Computed values

gallium zinc oxide (amorphous, 2 Ga per 1 Zn), Ga atom (neighbours O at 1.89, 1.89, 1.99, 2.04 and 2.06 Å; nearest metal Ga at 2.82 Å; 2.1 Å from the defect) at an O vacancy with one H 3.0 Å away (charge 0; as H on metal; the missing O was bonded to 2 Ga and 2 Zn; the metals nearest to the vacant site are Ga at 1.9 Å, Zn at 2.1 Å, Ga at 2.1 Å, Zn at 3.2 Å and Ga at 3.2 Å)
functional: DFT (r2SCAN)
remark: not checked against measurements; a learned potential made the glass; this method's Ga and In couplings were 30 to 70% too small in two measured radicals; the isotropic part lacks core polarization; this form is never the stable one in HSE06
⁶⁹Ga Fermi-contact hyperfine constant: 72.3 MHz
⁶⁹Ga principal HFCC (smallest in magnitude): 67.6 MHz
intermediate-magnitude principal value of the ⁶⁹Ga hyperfine tensor: 68.3 MHz
principal value of A(⁶⁹Ga) with the largest magnitude: 80.9 MHz

gallium zinc oxide (amorphous, 1 Ga per 1 Zn), Ga atom (neighbours O at 1.78, 1.84 and 1.90 Å; nearest metal Zn at 2.68 Å; 1.56 Å from the defect) with the most spin in its sphere at an O vacancy (charge +1; the missing O was bonded to 2 Ga and 1 Zn; nearest metals Ga at 1.6 Å, Ga at 2.0 Å, Zn at 2.4 Å, Zn at 3.1 Å and Zn at 3.2 Å)
functional: LAK on r²SCAN geometries
remark: not checked against measurements; a learned potential made the glass; the isotropic part lacks core polarization; this form is never the stable one in HSE06
⁶⁹Ga Fermi-contact hyperfine constant: 1737 MHz
⁶⁹Ga principal HFCC (smallest in magnitude): 1657 MHz
intermediate-magnitude principal value of the ⁶⁹Ga hyperfine tensor: 1658 MHz
principal value of A(⁶⁹Ga) with the largest magnitude: 1897 MHz

glassy Ga2O3, Ga atom (neighbours O at 1.86, 1.88, 1.91, 2.02 and 2.06 Å; nearest metal Ga at 2.90 Å; 4.49 Å from the defect) at an O vacancy with one H 2.9 Å away (charge 0; as H on metal; the missing O was bonded to 3 Ga; the metals nearest to the vacant site are Ga at 1.4 Å, Ga at 1.8 Å, Ga at 2.6 Å, Ga at 3.4 Å and Ga at 3.5 Å)
functional: LAK on r²SCAN geometries
remark: not checked against measurements; a learned potential made the glass; the isotropic part lacks core polarization; this form is never the stable one in HSE06
⁶⁹Ga Fermi-contact hyperfine constant: 32.2 MHz
⁶⁹Ga principal HFCC (smallest in magnitude): 28.4 MHz
intermediate-magnitude principal value of the ⁶⁹Ga hyperfine tensor: 29.2 MHz
principal value of A(⁶⁹Ga) with the largest magnitude: 39.1 MHz

gallium zinc oxide (amorphous, 1 Ga per 2 Zn), Ga atom (neighbours O at 1.77, 1.78 and 1.80 Å; nearest metal Zn at 3.19 Å; 2.34 Å from the defect) at an O vacancy (charge +1; the missing O was bonded to 3 Ga and 1 Zn; nearest metals Ga at 1.7 Å, Ga at 1.9 Å, Ga at 2.3 Å, Zn at 2.4 Å and Ga at 3.1 Å)
functional: DFT (r2SCAN)
remark: not checked against measurements; a learned potential made the glass; this method's Ga and In couplings were 30 to 70% too small in two measured radicals; the isotropic part lacks core polarization; this form is never the stable one in HSE06
⁶⁹Ga Fermi-contact hyperfine constant: -15.0 MHz
⁶⁹Ga principal HFCC (smallest in magnitude): -10.4 MHz
intermediate-magnitude principal value of the ⁶⁹Ga hyperfine tensor: -16.8 MHz
principal value of A(⁶⁹Ga) with the largest magnitude: -17.7 MHz

amorphous InGaZnO4 of low density (5.24 g/cm³), Ga atom (neighbours O at 1.81, 1.83, 1.85 and 1.88 Å; nearest metal Ga at 3.15 Å; 4.76 Å from the defect) at an O vacancy holding one H (charge 0; as H on metal; the missing O was bonded to 2 Ga and 1 Zn; nearest metals Zn at 1.6 Å, Ga at 1.9 Å, Ga at 2.7 Å, Zn at 2.8 Å and Zn at 3.6 Å)
functional: LAK on r²SCAN geometries
remark: not checked against measurements; a learned potential made the glass; the isotropic part lacks core polarization; this form is never the stable one in HSE06
⁶⁹Ga Fermi-contact hyperfine constant: 54.1 MHz
⁶⁹Ga principal HFCC (smallest in magnitude): 50.9 MHz
intermediate-magnitude principal value of the ⁶⁹Ga hyperfine tensor: 51.5 MHz
principal value of A(⁶⁹Ga) with the largest magnitude: 59.9 MHz

indium gallium oxide (amorphous, 1 In per 2 Ga), Ga atom (neighbours O at 1.86, 1.89 and 1.92 Å; nearest metal Ga at 3.03 Å; 1.66 Å from the defect) with the most spin in its sphere at an O vacancy with one H 3.7 Å away (charge 0; as H on metal; the missing O was bonded to 3 Ga; the metals nearest to the vacant site are Ga at 1.7 Å, In at 2.2 Å, In at 2.3 Å, In at 3.0 Å and Ga at 3.4 Å)
functional: DFT (r2SCAN)
remark: not checked against measurements; a learned potential made the glass; this method's Ga and In couplings were 30 to 70% too small in two measured radicals; the isotropic part lacks core polarization; this form is never the stable one in HSE06
⁶⁹Ga Fermi-contact hyperfine constant: 1988 MHz
⁶⁹Ga principal HFCC (smallest in magnitude): 1924 MHz
intermediate-magnitude principal value of the ⁶⁹Ga hyperfine tensor: 1927 MHz
principal value of A(⁶⁹Ga) with the largest magnitude: 2114 MHz

amorphous mixed oxide of indium, gallium and zinc in the atomic proportions 2:1:1, Ga atom (neighbours O at 1.83, 1.83 and 1.91 Å; nearest metal In at 2.97 Å; 1.81 Å from the defect) with the most spin in its sphere at an O vacancy with one H 3.2 Å away (charge 0; as H on metal; the missing O was bonded to 2 Ga and 1 Zn; the metals nearest to the vacant site are Ga at 1.8 Å, In at 1.9 Å, Zn at 1.9 Å, Ga at 3.2 Å and Ga at 3.3 Å)
functional: HSE06 on r²SCAN geometries
remark: not checked against measurements; a learned potential made the glass; this method's Ga and In couplings were 30 to 70% too small in two measured radicals; the isotropic part lacks core polarization; this form is never the stable one in HSE06
⁶⁹Ga Fermi-contact hyperfine constant: 1656 MHz
⁶⁹Ga principal HFCC (smallest in magnitude): 1588 MHz
intermediate-magnitude principal value of the ⁶⁹Ga hyperfine tensor: 1589 MHz
principal value of A(⁶⁹Ga) with the largest magnitude: 1790 MHz

amorphous mixed oxide of indium, gallium and zinc in the atomic proportions 1:1:2, Ga atom (neighbours O at 1.81, 1.82 and 1.86 Å; nearest metal Ga at 2.85 Å; 1.35 Å from the defect) at an O vacancy with one H 3.4 Å away (charge 0; as H on metal; the missing O was bonded to 2 Ga and 1 Zn; the metals nearest to the vacant site are Ga at 1.3 Å, Ga at 2.0 Å, Zn at 2.6 Å, Zn at 3.1 Å and Zn at 3.4 Å)
functional: DFT (r2SCAN)
remark: not checked against measurements; a learned potential made the glass; this method's Ga and In couplings were 30 to 70% too small in two measured radicals; the isotropic part lacks core polarization; this form is never the stable one in HSE06
⁶⁹Ga Fermi-contact hyperfine constant: 353 MHz
⁶⁹Ga principal HFCC (smallest in magnitude): 308 MHz
intermediate-magnitude principal value of the ⁶⁹Ga hyperfine tensor: 312 MHz
principal value of A(⁶⁹Ga) with the largest magnitude: 438 MHz

amorphous Ga-Zn oxide (Ga:Zn = 1:5), Ga atom (neighbours O at 1.82, 1.84, 1.87 and 1.90 Å; nearest metal Zn at 2.77 Å; 4.67 Å from the defect) at an O vacancy holding one H (charge 0; as H on metal; the missing O was bonded to 1 Ga and 2 Zn; nearest metals Zn at 1.6 Å, Ga at 1.9 Å, Zn at 1.9 Å, Zn at 3.1 Å and Zn at 3.5 Å)
functional: HSE06 on r²SCAN geometries
remark: not checked against measurements; a learned potential made the glass; it may ionize in a larger cell; this method's Ga and In couplings were 30 to 70% too small in two measured radicals; the isotropic part lacks core polarization; this form is never the stable one in HSE06
⁶⁹Ga Fermi-contact hyperfine constant: 71.9 MHz
⁶⁹Ga principal HFCC (smallest in magnitude): 69.2 MHz
intermediate-magnitude principal value of the ⁶⁹Ga hyperfine tensor: 69.3 MHz
principal value of A(⁶⁹Ga) with the largest magnitude: 77.2 MHz